{"compound": "Ba₃CaFe₂O₉", "space_group": "#194", "system": "T = 300 K", "method": "r2SCAN+U", "frequency below which heat is carried in 100 nm grains (50%) [cm-1]": 73, "frequency below which heat is carried in 100 nm grains (90%) [cm-1]": 307}